Calculated properties

crystal, space group, method, HSE06 band gap [eV]
GaGeTe, R-3m, HSE06, 0.75